## CoAuIn₃ (P3m1)
PET-OMat-S (machine-learned potential) results
ΔE_f: 0.0 eV/atom

## Mg₂ZnN₂(1 0 0) (C2/m), 13.9 Å film
HISS results
theoretical lowest direct band-gap energy E_dir: 2.130 eV

## Zr₆RuSi₂ (P6̄2m)
WC results
theoretical band gap E_g: 0.0 eV

## MgS₂ (R3̄m)
HSE06@PBE results
theoretical band gap E_g: 2.0 eV